RPBE on rescaled rev-vdW-DF2 geometries gives Zn substituting for one Al atom at a depth of 5.8 Å in Al-terminated RuAl(100) (remark: the same calculation in rev-vdW-DF2 missed its lab check on pure metals) a substitution energy of Zn for Al relative to bulk Zn and bulk Al of 1.71 eV.

DFT (r2SCAN) gives Br on O's site in hexagonal La2O3 (P-3m1) (on the 1a site with 6 La + 6 O neighbours at a mean 2.94 Å) a r<sub>min</sub>(Br–La), charge state q = +1 of 2.95 angstrom and a displacement of Br from the lattice site in charge state +1 of 0.01 angstrom.

hybrid DFT (HSE06) gives a Si atom (bonded to 3 Si at 2.31 Å; 0.0 Å from the defect's centre; 1.2 Å into the Si from the interface) at a Si dangling bond (backed by three Si, a centre of the Pb family) (charge +1; 1.2 Å into the Si from the interface) in a stack of SiO<sub>2</sub>-covered Si(111) (remark: one small model of the interface) an IAO-derived net atomic charge q(Si) in the ground state of 0.27 e.

ωB97M-V//ωB97X-D3(BJ) gives the gas-phase dissociation 1-C6H12⁺ → CH3CH2CHCH2CHCH2 + H⁺ (parent molecule: 1-hexene) (remark: not checked against measurements) an E<sub>diss</sub> at 0 K of 8.50 eV.